DFT results

DFT-r2SCAN predicts that K2AgAsO4 (space group I-4, No. 82) has a hole effective mass in the ab plane of 7.8 m_e and an effective mass of holes in the c direction of 8.3 m_e.

r²SCAN+U gives Cu2Fe2Ge4O13 (space group P21/m, No. 11) a hole effective mass along [100] of 9.5 m_e and a b-axis hole mass m_h,b of 13 m_e.